{"formula": "Al₄SeS₃Cl₄", "sg": "P3m1", "xc": "PBEsol+D3", "remark": "doubtful: it includes the strain energy of another functional's geometry", "energy of mixing from AlSCl and AlSeCl in the P3m1 structure [meV/atom]": 1.987}